| formula | symmetry | system | functional | calculated band gap E_g [eV] | experiment |
|---|---|---|---|---|---|
| NaGaGe | No. 194 | - | r2SCAN0 | 1.44 | - |
| α-boron | - | (0001) plane strained biaxially by -2.4% | DFT-LDA | 0.93 | unstrained B (phase not stated): band gap 1.55 eV (298 K) |
| TaNbRu3 | No. 63 | - | hybrid DFT (HSE06) | 0.00 | - |
| TiPtCuIn | No. 216 | - | PBEsol+DMFT | 0.00 | - |
| europium dicarbide | No. 139 | - | PBEsol+SOC | 0.00 | - |
| ordered Cd0.5Zn0.5S0.75Se0.25 | No. 35 | uniaxially strained by +1.2% along [010] | r2SCAN0 | 3.16 | - |
| ZrCd2 | No. 70 | at the lattice parameters of ZrSn2 | OFR2 | 0.00 | - |
| CaCdF4 | No. 141 | at the lattice parameters of CaZnF4 | DFT (PBEsol) | 4.39 | - |